Simulation summary

Formula, Symmetry, Method, Remark, Energy of mixing from CaCuAsF and PbCuAsF in the P4/nmm structure [meV/atom]
tetragonal CaPb3Cu4As4F4, No. 107, DFT (LDA), doubtful: it includes the strain energy of another functional's geometry, -0.756